Calculations on a sheet of Hf3S2SeTe3 with DFT-LDA yield an E_vac − EF of 4.9 eV.
Calculations on a sheet of SnZnS2 (Cm) (1 layer) with rev-vdW-DF2 yield a calculated Eg^dir of 2.289 eV.
With PBEsol+DMFT, we obtain for La₂Fe₃(10-10) (P-3m1, #164) (10.5 Å thin film) a calculated band gap of 0.0 eV.
With hybrid DFT (HSE06), we obtain for a Ni atom occupying a Fe lattice site in W₂FeB₂ (P4/mbm, #127) (substituted fraction x = 1/6) (remark: doubtful: the cell isn't fully relaxed) a substitution energy E_sub of -0.3 eV.
With DFT (r2SCAN), we obtain for Ba₂Ir₂AlIn₇ (P2/m, #10) a crystal density of 8.247 g/cm3, a mean nearest-neighbour (NN) spacing of 2.828 angstrom, an a-axis length of 7.954 angstrom, a lattice parameter b of 4.450 angstrom, a c of 8.477 angstrom and a conventional unit-cell parameter β of 91.25 °.
With hybrid DFT (HSE06), we obtain for BaCu8P4 (P-1) a calculated band gap of 0.0 eV.
Calculations on W substituting for Nb (next to 4 C and 1 N) in Zr2Nb2CN (P4mm) (1 in 8) with HISS yield a density of states within about 0.4 eV of the Fermi energy of 0.368 states/eV per atom.
Calculations on a Cr atom occupying a W lattice site in WMoSTe₃ (Cm, #8) (substituted fraction x = 1/4) with HISS yield a calculated widest gap in the density of states around EF of 0.611 eV and a calculated E_gap (HOMO-LUMO) of 0.611 eV.
Calculations on Mn substituting for Pt in PtAuCu6 (P4/mmm) (1 in 4) with DFT (r2SCAN) yield an a-axis length of 3.714 angstrom, a c of 7.386 angstrom, a mean dopant-site bond length (CN = 12) of 2.599 angstrom and a per-atom volume change ΔV/V0 of -0.076 %.
Calculations on a Si atom occupying a Ge lattice site (10-fold site) in ScFe₆Ge₄ (R-3m, #166) (substituted fraction x = 1/16) with DFT (r2SCAN) (remark: not the ground state) yield a density of states within about 0.4 eV of the Fermi energy of 0.488 states/eV per atom, an electron spin polarization in an energy window around EF of -20.90 %, a total spin magnetic moment of the cell of 62.62 μ_B and a largest atomic spin magnetic moment of 2.772 μ_B.
Calculations on a Ni atom occupying a Ru lattice site in Ru₂B₃ (P6₃/mmc, #194) (substituted fraction x = 1/16) with DFT (r2SCAN) yield a density of states within about 0.4 eV of the Fermi energy of 0.219 states/eV per atom.
With DFT (PBEsol), we obtain for a neutral N-site vacancy in KC₂N₂I (C2/m, #12) (24-atom supercell, referenced to the pure elements) a formation energy E_f of 4.6 eV.
Calculations on ScCu₃Ga₂ (P6₃/mmc, #194) with DFT (r2SCAN) yield a density of states within about 0.4 eV of the Fermi energy of 0.346 states/eV per atom.
With LDA (VWN), we obtain for a Ni atom occupying a Pt lattice site (next to 2 Cu and 10 Pt) in Pt₈Cu (I4/mmm, #139) (12.5% Ni-doped) a density of states within about 0.4 eV of the Fermi energy of 1.437 states/eV per atom and a largest atomic spin magnetic moment of 0.000 μ_B.
Calculations on VNiGe (Pnma, #62) with OFR2 (remark: doubtful: it includes the strain energy of another functional's geometry) yield a formation enthalpy of -0.3 eV per atom.
With PET-OMat-S (machine-learned potential), we obtain for a Cs atom occupying a Ba lattice site (7-fold site) in Ba₂MgAs₂ (Cmc2₁, #36) (substituted fraction x = 1/12) a substitution energy E_sub of 2.2 eV.
With r2SCAN+rVV10, we obtain for neutral Mo on the Se site (site 4 of 6) in NbMo₃Se₆Te₂ (P3m1, #156) (periodic cell with 36 atoms) (remark: doubtful: the cells may differ in a second way, such as a distortion that only some of them made, so their differences needn't come from the stated change) a mean outward relaxation of the nearest neighbours around the defect of -0.072 angstrom and a largest displacement of a host atom of 1.562 angstrom.
With hybrid DFT (HSE06), we obtain for a neutral Au vacancy in Sr2CaAu2 (P4/mbm) (40-atom cell) a density of states within about 0.4 eV of the Fermi energy of 0.509 states/eV per atom.
With DFT (PBEsol), we obtain for a neutral Ge-site vacancy in CrGeO₄ (I4₁md, #109) (periodic cell with 36 atoms) a density of states within about 0.4 eV of the Fermi energy of 0.250 states/eV per atom, an electron spin polarization in an energy window around EF of 82.99 %, a total spin magnetic moment of the cell of 8 μ_B and a largest atomic spin magnetic moment of 1.774 μ_B.
With hybrid DFT (HSE06), we obtain for La2Si2O7 (C2/m) a formation enthalpy of -3.3 eV per atom.
With vdW-DF3-opt1, we obtain for the (100) surface of Tl4InBr5 (I4/m) (10.3 Å film) (remark: doubtful: it includes the strain energy of another functional's geometry) a surface energy σ of 0.2 J m-2.
Calculations on BaO₈Cl₂ (Fddd, #70) with hybrid DFT (HSE06) yield a calculated widest gap in the density of states around EF of 8.058 eV and a calculated E_gap (HOMO-LUMO) of 8.058 eV.
With DFT (r2SCAN), we obtain for a neutral O vacancy in LaYO3 (P-6m2) (30-atom cell) a mean outward relaxation of the nearest neighbours around the defect of 0.090 angstrom and a largest displacement of a host atom of 0.105 angstrom.
Calculations on a Cs atom occupying a Ba lattice site in BaAg₂In₂ (Cmme, #67) (substituted fraction x = 1/6) with DFT (PBEsol) yield a density of states within about 0.4 eV of the Fermi energy of 0.587 states/eV per atom.
With MS-B86bl, we obtain for a neutral Cs vacancy in CsLiI2 (Immm) (32-atom cell) a total spin magnetic moment of the cell of 0.998 μ_B and a largest atomic spin magnetic moment of 0.102 μ_B.
Calculations on TiS5 (Cmcm) with MACE-MPA-0+D3(BJ) (machine-learned potential) yield a lowest Γ-point phonon frequency excluding acoustic modes (imaginary reported as negative) of -65.87 cm⁻¹.
Calculations on Sn₄PtS₉Se (Cm, #8) with HSE06+D3 yield an a-axis length of 22.25 angstrom, a lattice parameter b of 3.644 angstrom, a c of 8.730 angstrom and a conventional unit-cell parameter β of 103.8 °.
Calculations on the (110) surface of FeCo4Ni8 (C2/m) (9.5 Å film) with BEEF-vdW yield an E_vac − EF of 4.7 eV.
Calculations on MgYPt₂(110) (P4/mmm, #123) (4.9 Å thin film) with DFT (r2SCAN) yield an E_vac − EF of 3.5 eV.
Calculations on HgSnS (P-1, #2) with DFT (PBEsol) yield an a-axis length of 3.967 angstrom, a lattice parameter b of 6.296 angstrom and a c of 6.829 angstrom.
With hybrid DFT (HSE06), we obtain for Mn₂CoZn(110) (F-43m, #216) (8.0 Å thin film) (remark: doubtful: it includes the strain energy of another functional's geometry) a surface energy σ of 0.6 J m-2.
Calculations on Zn₄Al₃(0001) (P6₃/m, #176) (6.9 Å thin film) with hybrid DFT (HSE06) (remark: doubtful: it includes the strain energy of another functional's geometry) yield a surface energy σ of 0.5 J m-2.